V$_3$HO$_3$ (Pm-3m, no. 221); DFT (PBE); formation enthalpy -1.75 eV per atom
TiWMoB6 (R3m); r2SCAN meta-GGA; formation enthalpy -0.64 eV per atom
K$_2$Co$_2$O$_5$ (C2/m, no. 12); r²SCAN+U; formation enthalpy -1.22 eV per atom
Ag2ReBr6 (R-3); r²SCAN+rVV10; formation enthalpy -0.43 eV per atom
CeCo₂Si₂ (#139); r2SCAN meta-GGA; formation enthalpy -0.70 eV per atom
Eu$_2$PI (R-3m, no. 166); r²SCAN+rVV10; formation enthalpy -1.68 eV per atom
Na$_2$PtPb (P6$_3$/mmc, no. 194); r²SCAN+rVV10; formation enthalpy -0.29 eV per atom
HfW2N4 (Pnnm); r2SCAN meta-GGA; formation enthalpy -1.10 eV per atom
LiLaTe2 (P3m1); DFT (PBE); formation enthalpy -1.36 eV per atom
Li3CaSiN3 (P-1); r2SCAN meta-GGA; formation enthalpy -1.04 eV per atom
CsOsCl6 (F-43m); r²SCAN+rVV10; formation enthalpy -1.17 eV per atom
Sc$_3$Pd$_3$BeSi$_2$ (P-62m, no. 189); r2SCAN meta-GGA; formation enthalpy -0.90 eV per atom
NaOs$_2$O$_2$Br$_6$ (Immm, no. 71); rev-vdW-DF2; formation enthalpy -0.70 eV per atom
KTaN$_2$ (P6$_3$/mmc, no. 194); r2SCAN meta-GGA; formation enthalpy -1.02 eV per atom
PbCdOCl$_2$ (P2$_1$/c, no. 14); r2SCAN meta-GGA; formation enthalpy -1.39 eV per atom
U2Pt2In (P4/mbm); r2SCAN meta-GGA; formation enthalpy -0.80 eV per atom
Sr$_2$CuPdO$_4$ (P2$_1$/m, no. 11); r2SCAN meta-GGA; formation enthalpy -1.86 eV per atom
CsAlSeI$_2$ (Immm, no. 71); DFT (PBE); formation enthalpy -1.12 eV per atom
WBrCl$_2$ (Cmcm, no. 63); r²SCAN+U+rVV10; formation enthalpy -0.91 eV per atom
Ca$_6$N (R-3, no. 148); r²SCAN+rVV10; formation enthalpy -0.36 eV per atom
ZrFe$_4$Pt (F-43m, no. 216); r2SCAN meta-GGA; formation enthalpy -0.29 eV per atom
Li5CuO2(O2)2 (C2/m); DFT (PBE); formation enthalpy -1.28 eV per atom
lanthanum copper oxytelluride (P4/nmm, no. 129); HSE06 hybrid DFT; formation enthalpy -2.08 eV per atom
Na2ZnS2 (Ibam); HSEsol; formation enthalpy -1.11 eV per atom